{"formula": "RaAl2Br6", "sg": "#146", "xc": "r2SCAN+D3(BJ)", "density [g/cm³]": 3.798, "mean distance to the nearest neighbour [Å]": 2.473, "lattice constant a [Å]": 7.113, "lattice constant c [Å]": 22.73, "mean distance from the Al site to its 4 nearest neighbours [Å]": 2.408}
{"formula": "InGa2Al2P5", "sg": "#119", "xc": "HSE06", "density [g/cm³]": 3.586, "mean distance to the nearest neighbour [Å]": 2.391, "lattice constant a [Å]": 3.926, "lattice constant c [Å]": 27.83, "mean distance from the P site to its 4 nearest neighbours [Å]": 2.407}
{"formula": "Sr2BaPbS4", "sg": "P2/m", "xc": "r2SCAN", "density [g/cm³]": 4.674, "mean distance to the nearest neighbour [Å]": 3.033, "lattice constant a [Å]": 7.482, "lattice constant b [Å]": 4.331, "lattice constant c [Å]": 7.530, "β of the conventional cell [°]": 109.4}
{"formula": "Mg2GeO4 (magnesium orthogermanate)", "sg": "#227", "case": "-2% biaxial strain parallel to (001)", "experiment": "unstrained Mg2GeO4 (spinel, Fd-3m): density 4.389 g/cm³ (single crystal, 298 K)", "xc": "r2SCAN", "density [g/cm³]": 4.494, "mean distance to the nearest neighbour [Å]": 1.846, "shortest distance from Ge to its first shell of neighbours [Å]": 1.772, "longest distance from Ge to its first shell of neighbours [Å]": 1.772, "strain normal to the (001) plane [%]": 1.613}
{"formula": "PtTiCu2", "sg": "#65", "xc": "r2SCAN", "density [g/cm³]": 11.25, "mean distance to the nearest neighbour [Å]": 2.589, "lattice constant a [Å]": 5.179, "lattice constant b [Å]": 7.608, "lattice constant c [Å]": 2.772, "mean distance from the Ti site to its 12 nearest neighbours [Å]": 2.684}
{"formula": "CdPbSe2", "sg": "#12", "xc": "PBEsol", "density [g/cm³]": 7.845, "mean distance to the nearest neighbour [Å]": 2.816, "lattice constant a [Å]": 7.167, "lattice constant b [Å]": 12.49, "lattice constant c [Å]": 7.136, "β of the conventional cell [°]": 108.3}
{"formula": "MgScIrNi", "sg": "#216", "xc": "r2SCAN", "density [g/cm³]": 8.717, "mean distance to the nearest neighbour [Å]": 2.706, "lattice constant a [Å]": 6.248, "mean distance from the Ni site to its 8 nearest neighbours [Å]": 2.706}
{"formula": "Na2LiS3", "sg": "Cm", "xc": "r2SCAN", "density [g/cm³]": 1.870, "mean distance to the nearest neighbour [Å]": 2.397, "lattice constant a [Å]": 7.712, "lattice constant b [Å]": 14.50, "lattice constant c [Å]": 5.371, "β of the conventional cell [°]": 118.1}
{"formula": "SrAl2S4 (strontium thioaluminate)", "sg": "#66", "xc": "r2SCAN", "density [g/cm³]": 2.702, "mean distance to the nearest neighbour [Å]": 2.376, "lattice constant a [Å]": 5.937, "lattice constant b [Å]": 10.55, "lattice constant c [Å]": 10.59, "mean distance from the S site to its 2 nearest neighbours [Å]": 2.263}
{"formula": "W3Ti", "sg": "Fm-3m", "xc": "r2SCAN", "density [g/cm³]": 15.77, "mean distance to the nearest neighbour [Å]": 2.736, "lattice constant a [Å]": 6.320, "mean distance from the Ti site to its 8 nearest neighbours [Å]": 2.736}
{"formula": "Sn4S3O3", "sg": "#8", "xc": "r2SCAN+rVV10", "density [g/cm³]": 4.927, "mean distance to the nearest neighbour [Å]": 2.226, "lattice constant a [Å]": 15.22, "lattice constant b [Å]": 3.446, "lattice constant c [Å]": 8.670, "β of the conventional cell [°]": 113.4}
{"formula": "PbMg3SeTe3", "sg": "#156", "xc": "HSE06", "density [g/cm³]": 4.454, "mean distance to the nearest neighbour [Å]": 2.756, "lattice constant a [Å]": 4.519, "lattice constant c [Å]": 15.64, "mean distance from the Pb site to its 4 nearest neighbours [Å]": 3.141}
{"formula": "Ba2Ca3Ge", "sg": "#166", "xc": "PBEsol", "density [g/cm³]": 3.417, "mean distance to the nearest neighbour [Å]": 3.505, "lattice constant a [Å]": 7.053, "lattice constant c [Å]": 15.82, "mean distance from the Ca site to its 6 nearest neighbours [Å]": 3.462}
{"formula": "BaP2O6", "sg": "P-31m", "experiment": "BaP2O6 (amorphous): density 3.66 g/cm³ (melt-quenched glass)", "xc": "r2SCAN", "density [g/cm³]": 4.625, "mean distance to the nearest neighbour [Å]": 1.815, "lattice constant a [Å]": 4.567, "lattice constant c [Å]": 5.869, "mean distance from the Ba site to its 6 nearest neighbours [Å]": 2.650}
{"formula": "Sn4RuP4", "sg": "#1", "xc": "HSE06", "density [g/cm³]": 5.910, "mean distance to the nearest neighbour [Å]": 2.474, "lattice constant a [Å]": 5.413, "lattice constant b [Å]": 6.134, "lattice constant c [Å]": 6.743, "mean distance from Sn to its 4 nearest neighbours [Å]": 2.578}
{"formula": "GeBiTe2Se", "sg": "C2", "xc": "r2SCAN+D3(BJ)", "density [g/cm³]": 6.326, "mean distance to the nearest neighbour [Å]": 2.584, "lattice constant a [Å]": 7.210, "lattice constant b [Å]": 12.38, "lattice constant c [Å]": 7.241, "β of the conventional cell [°]": 90.22}
{"formula": "Rb2Pt3Te4", "sg": "#69", "xc": "r2SCAN", "density [g/cm³]": 7.174, "mean distance to the nearest neighbour [Å]": 2.877, "lattice constant a [Å]": 6.883, "lattice constant b [Å]": 12.22, "lattice constant c [Å]": 13.94, "mean distance from the Rb site to its 15 nearest neighbours [Å]": 3.969}
{"formula": "Cd2Zn3S4Se", "sg": "#119", "xc": "r2SCAN", "density [g/cm³]": 4.671, "mean distance to the nearest neighbour [Å]": 2.417, "lattice constant a [Å]": 3.958, "lattice constant c [Å]": 28.51, "mean distance from the Cd site to its 4 nearest neighbours [Å]": 2.572}
{"formula": "ScSb2SeS3Br", "sg": "#8", "xc": "r2SCAN", "density [g/cm³]": 4.441, "mean distance to the nearest neighbour [Å]": 2.672, "lattice constant a [Å]": 12.77, "lattice constant b [Å]": 3.785, "lattice constant c [Å]": 9.580, "β of the conventional cell [°]": 118.6}
{"formula": "Li2PdGa", "sg": "#216", "xc": "r2SCAN", "density [g/cm³]": 5.707, "mean distance to the nearest neighbour [Å]": 2.619, "lattice constant a [Å]": 6.047, "mean distance from the Pd site to its 8 nearest neighbours [Å]": 2.619}
{"formula": "Sn3C3Pb2", "sg": "R3m", "xc": "PBEsol", "density [g/cm³]": 7.826, "mean distance to the nearest neighbour [Å]": 2.160, "lattice constant a [Å]": 3.526, "lattice constant c [Å]": 47.69, "mean distance from C to its 4 nearest neighbours [Å]": 2.158}
{"formula": "In2Si2Te3S3", "sg": "#8", "xc": "r2SCAN+D3(BJ)", "density [g/cm³]": 4.772, "mean distance to the nearest neighbour [Å]": 2.357, "lattice constant a [Å]": 6.676, "lattice constant b [Å]": 11.47, "lattice constant c [Å]": 6.955, "β of the conventional cell [°]": 91.78}
{"formula": "cubic boron monoarsenide", "case": "ε_[110] = -0.8%, uniaxial", "experiment": "unstrained BAs (zincblende, F-43m): density 5.22 g/cm³ (300 K)", "xc": "r2SCAN", "density [g/cm³]": 5.224, "mean distance to the nearest neighbour [Å]": 2.065, "shortest distance from As to its first shell of neighbours [Å]": 2.065, "longest distance from As to its first shell of neighbours [Å]": 2.072, "mean transverse strain [%]": 0.099}
{"formula": "V2AlC (vanadium aluminium carbide)", "sg": "#166", "experiment": "V2AlC (P63/mmc): density 4.81 g/cm³ (polycrystal)", "xc": "r2SCAN", "density [g/cm³]": 4.843, "mean distance to the nearest neighbour [Å]": 2.198, "lattice constant a [Å]": 2.894, "lattice constant c [Å]": 19.98, "shortest distance from V to another atom [Å]": 2.002}
{"formula": "In4N3Sb", "sg": "Pm", "xc": "r2SCAN", "density [g/cm³]": 6.664, "mean distance to the nearest neighbour [Å]": 2.250, "lattice constant a [Å]": 6.235, "lattice constant b [Å]": 3.687, "lattice constant c [Å]": 6.756, "β of the conventional cell [°]": 91.23}
{"formula": "GeB2ZrS3O3", "sg": "P1", "xc": "r2SCAN", "density [g/cm³]": 3.134, "mean distance to the nearest neighbour [Å]": 1.663, "lattice constant a [Å]": 5.403, "lattice constant b [Å]": 5.707, "lattice constant c [Å]": 6.772, "mean distance from the Ge site to its 6 nearest neighbours [Å]": 2.906}
{"formula": "Ta5TiC3", "sg": "#156", "xc": "r2SCAN", "density [g/cm³]": 13.34, "mean distance to the nearest neighbour [Å]": 2.179, "lattice constant a [Å]": 3.098, "lattice constant c [Å]": 14.81, "mean distance from the Ti site to its 3 nearest neighbours [Å]": 2.155}
{"formula": "Cr2ZnB", "sg": "#194", "xc": "r2SCAN", "density [g/cm³]": 6.636, "mean distance to the nearest neighbour [Å]": 2.150, "lattice constant a [Å]": 2.869, "lattice constant c [Å]": 12.65, "mean distance from the Zn site to its 12 nearest neighbours [Å]": 2.761}
{"formula": "InTaO4 (indium orthotantalate)", "sg": "#65", "xc": "HSE06", "density [g/cm³]": 8.074, "mean distance to the nearest neighbour [Å]": 2.000, "lattice constant a [Å]": 6.740, "lattice constant b [Å]": 6.995, "lattice constant c [Å]": 3.139, "mean distance from the In site to its 6 nearest neighbours [Å]": 2.154}
{"formula": "ordered Si1.75Ge1.25P4", "sg": "#1", "xc": "r2SCAN", "density [g/cm³]": 2.961, "mean distance to the nearest neighbour [Å]": 2.252, "lattice constant a [Å]": 7.126, "lattice constant b [Å]": 9.754, "lattice constant c [Å]": 9.780, "mean distance from Si to its 4 nearest neighbours [Å]": 2.253}
{"formula": "Y3RhIn2Al3", "sg": "#189", "xc": "r2SCAN", "density [g/cm³]": 5.754, "mean distance to the nearest neighbour [Å]": 2.800, "lattice constant a [Å]": 7.172, "lattice constant c [Å]": 4.406, "mean distance from the Rh site to its 9 nearest neighbours [Å]": 2.763}
{"formula": "Ca2BiSbO6", "sg": "#148", "xc": "HSE06", "density [g/cm³]": 5.996, "mean distance to the nearest neighbour [Å]": 2.093, "lattice constant a [Å]": 5.860, "lattice constant c [Å]": 14.16, "mean distance from the Ca site to its 3 nearest neighbours [Å]": 2.314}